Calculated properties

G₀W₀@r2SCAN gives O₆ScY₃ (space group R3̄) a theoretical G₀W₀ quasiparticle band gap of 6.80 eV.
r2SCAN+D4 predicts that the BiCu₂S₄Sb(0 1 5) surface (space group P2₁/m) has a surface energy σ of 0.45 J m-2.
r2SCAN predicts that C₃HfNbTa (space group C2/m) has a crystallographic density Dx of 11.69 g/cc, an energy relative to competing phases of 4 meV/atom, a cohesive energy of 8.10 eV atom⁻¹ and a total DOS at the Fermi energy of 0.27 per eV per atom.
r2SCANh predicts that Ba₁₄Bi₆In₆O₄₂RaU (space group R3̄) has a formation energy from the elements of -2.26 eV atom⁻¹.
r2SCAN+rVV10 predicts that CdPb₂S₃ (space group P3m1) has an atomic volume of 24.0 Å³/atom.
r2SCAN predicts that the CoRuSbTe₃(0 0 1) surface (space group P2₁) (slab: large) has an energy of adsorption of NH₃ (r²SCAN meta-GGA) of -1.02 eV.
r2SCAN predicts that the AlCuGaLiS₄(1 0 1) surface (space group I4̄) has a surface energy σ of 0.57 J m-2.
r2SCAN predicts that MoSeTe (space group P3̄m1) has a r2SCAN electronic dielectric constant of 14.26.